Simulation summary

Crystal  Symmetry  Case  Method  Remark  Energy difference ΔE with respect to the C2 arrangement having 73% dissimilar-atom pairs [meV atom⁻¹]
Cs2Mg2Zn6As3P3  Fmm2  Fmm2 order with 57% unlike pairs  WC  doubtful: it includes the strain energy of another functional's geometry  -7.374